RbSc₂TlSe₄ (space group P-6m2) was studied in WC (remark: doubtful: it includes the strain energy of another functional's geometry), where its enthalpy of formation equals -1.54 eV atom⁻¹. Sc₂MnAgC (space group P4/mmm) was studied in HSE06 (remark: not the ground state; doubtful: it includes the strain energy of another functional's geometry), where its enthalpy of formation equals -0.28 eV atom⁻¹. Within r²SCAN, Rh4AuSn3 (space group P4/mmm) is found to have an enthalpy of formation of -0.30 eV atom⁻¹. Within PBEsol, Rh4Ni3 (space group Cm) is found to have an enthalpy of formation of 0.04 eV atom⁻¹. Within r²SCAN, Ta₂VSiC₄ (space group P3m1) is found to have an enthalpy of formation of -0.05 eV atom⁻¹. Within LDA, Ge₃SiC (space group Ima2) (remark: doubtful: it includes the strain energy of another functional's geometry) is found to have an enthalpy of formation of 0.55 eV atom⁻¹. Pd₇Ge₃Si (space group P-6m2) was studied in SevenNet-l3i5 (machine-learned potential), where its enthalpy of formation equals -0.45 eV atom⁻¹. Within HSE06, Ta₅Cr₂ (space group R-3m) (remark: doubtful: it includes the strain energy of another functional's geometry) is found to have an enthalpy of formation of 0.29 eV atom⁻¹.